Computed values

Compound	Space group	System	Theory	Remark	Result
Pd5ZnP	P4/mmm	r2SCAN structure	r2SCAN+SOC + Boltzmann transport with a constant relaxation time	the same calculation in r2SCAN missed its lab check on Hall coefficients for a constant mean free path	295 K ordinary Hall coeff. (low field, B along a, − for electrons, + for holes) 1.55 ×10⁻¹⁰ m³/C; low-field ordinary Hall coefficient R_H at 295 K for B ∥ c -2.21 ×10⁻¹⁰ m³/C; orientation-averaged normal Hall coefficient at 295 K (low field, negative for n-type conduction) 0.296 ×10⁻¹⁰ m³/C
I atom transfer from adsorbed SiI3 to the Si-terminated TaSi2(10-12) surface, leaving SiI2*	-	-	rev-vdW-DF2	not checked against measurements; the surface itself rearranges	energy of reaction with all species adsorbed separately -0.46 eV
Al3Ti	I4/mmm	D022 structure	DFT (r2SCAN)	not checked against measurements	ballistic conductance per cross-sectional area of the bulk crystal for [110] transport at 300 K 0.494 ×10¹⁵ S/m²
bare CoSi2(111) slab whose topmost trilayer is Si–Co–Si	-	surface Co atom (bonded to 7 Si, and to O of the adsorbate; 0.5 Å below the adsorbate-free surface's top heavy atom) beside reacted CF3COOH (split into OH (on Co and Si) and C2F3O (on Co and Si)), coverage 0.91 × 10¹⁴ cm⁻²	PBEsol ΔSCF on r2SCAN+rVV10 geometries	its lab check passed, but had no case like this; other products may be lower	Co 2p3/2 chemical shift referenced to the substrate's own Co 2p3/2 line -0.31 eV
Mg adatom on pristine freestanding monolayer h-BN	-	-	RPBE on r2SCAN+rVV10 geometries	not checked against measurements	penetration barrier through the sheet from the landing site 6.69 eV
3C-SiC	F-43m	vacancy of C, 3C polytype, charge +1, spin 1/2, about Cs symmetry, nucleus: C with 4 Si at 1.86 to 1.89 Å, 1.86 Å from the atom with the most spin, mean of 4 alike	hybrid DFT (HSE06)	-	¹³C Fermi contact term a 16.7 MHz; anisotropic ¹³C HFC A_aniso (A∥ = A_iso + 2A_aniso) 3.10 MHz; net spin within the atom's Voronoi cell 0.031 electrons; integrated s spin density inside the atomic PAW sphere 0.003 electrons; PAW-sphere p spin population of the atom 0.015 electrons
clean Ru(0001) surface	-	Si atom (bonded to O and 3 C) of intact adsorbed SiMe3(OH), coverage 0.99 × 10¹⁴ cm⁻²	r2SCAN ΔSCF on r2SCAN+rVV10 geometries	its lab check passed, but had no case like this; the hole is probably overscreened in this small cell	E_B(Si 2p3/2) (E_F = 0, calibrated to one experimental line) 101.25 eV
gaseous NiCl2	-	name: nickel dichloride	ωB97M-V//ωB97X-D3(BJ)	a ground state's spin is unsure; spin-contaminated	cation relaxation energy (E_relaxed − E_neutral geometry) -0.09 eV
short-circuited W(110)/ZrO2(001)/W(110) capacitor with a polar Pca2_1 film	-	8 cation layers thick, bcc W strained to match the film, single domain with abrupt interfaces, polarization relative to cubic fluorite	PBEsol on r2SCAN+rVV10 geometries	the same calculation in HSE06 missed its lab check	electron Schottky barrier height with polarization pointing away from the interface 1.40 eV; electron barrier Φ_e at the interface with positive bound polarization charge 1.51 eV; Φ_p (P pointing away from the interface) 2.45 eV; p-type Schottky barrier with polarisation pointing towards the interface 2.34 eV
nitrided SiO2 layer on (11-20)-oriented 4H-SiC	-	N atom (bonded to 3 Si at 1.76 to 1.78 Å; 1.8 Å from the defect's centre; 0.9 Å into the 4H-SiC from the interface) at a Si dangling bond (backed by two C and one N) (charge 0; spin moment 1 μB; 0.7 Å into the 4H-SiC from the interface) in a stack	r2SCAN ΔSCF on HSE06 geometries	atoms' shifts narrowly missed their lab check; one small model of the interface; the mean of any spin-split line	E_B(N 1s, with defect) − E_B(N 1s, same atom without defect) -0.03 eV
hydrogenated amorphous carbon (a-C:H, 36 at.% H, C96H54 cell)	-	reaction C=C + H2O → C(OH)-CH of one molecule with one C=C bond, at one 1.35 Å bond picked for a low transition state, with the attacked C bonded to 3 C, and the double bond's other C to 3 C at angles of 109° and 115° to the bond, with the molecule beside it, before it reacts	r2SCAN+rVV10	the glass is a bond-switching model	q_Bader(attacked C) -0.17 e; Bader charge of the double bond's other C 0.01 e; Bader charge of the oxygen from the molecule -1.24 e; QTAIM charge of the transferred H atom 0.61 e
non-crystalline In-Zn oxide of metal composition In:Zn = 5:1	-	O atom (bonded to 3 In and 1 Zn at 2.03 to 2.23 Å), no defects, quench #2	LAK on r2SCAN geometries	such values missed their lab check; a learned potential made the glass	NQCC C_Q for ¹⁷O -1.04 MHz